DFT results

## Pbcn Mo2C(010) on F-43m BN(110)
r2SCAN+rVV10 results
shortest interatomic distance across the interface: 1.74 Å
interface dipole: -1.04 eV

## Fm-3m Al(111) on P63mc MgTe(11-20)
r2SCAN+rVV10 with HSE06 band edges results
remark: this method failed a lab check: a barrier's change between two metals on one substrate
electron barrier height: 1.47 eV
hole barrier height: 1.64 eV

## PdCoO2(01-12) (R-3m)/BAs(110) (F-43m)
r2SCAN+rVV10 with HSE06 band edges results
remark: this method failed a lab check: a barrier's change between two metals on one substrate
electron barrier height: 1.09 eV
hole barrier height: 0.663 eV

## CoSi2/CdSe(10-10) Schottky junction
r2SCAN results
energy per unit interface area: 1.71 J m⁻²